Calculated properties

With PBEsol+SOC, we obtain for the Ca3FeN3 (001) surface (#63) (film thickness 5.0 Å) a surface energy of 0.86 J/m2. With r²SCAN+SOC, we obtain for La3Pt2CuIn3 (#189) a density of states within about 0.2 eV of the Fermi level of 0.556 states/eV per atom.